Task: estimate the B2GP-PLYP-D3(BJ)//ωB97X-D3(BJ) result for gaseous CoCp(CO)(OH2)⁺ (doublet, cation of: aqua(carbonyl)(cyclopentadienyl)cobalt) (remark: spin-contaminated).
Answer: electronic energy of the quartet relative to the doublet 0.38 eV

Task: estimate the ωB97M-V//ωB97X-D3(BJ) result for gaseous PdF(hfac)⁺ (doublet, cation of: fluoro(hexafluoroacetylacetonato)palladium).
Answer: electronic energy of the quartet relative to the doublet 0.40 eV

Task: estimate the ωB97M-V//ωB97X-D3(BJ) result for gaseous FeCpMe(CO)2⁻ (doublet, anion of: dicarbonyl(cyclopentadienyl)(methyl)iron).
Answer: electronic energy of the quartet relative to the doublet 0.20 eV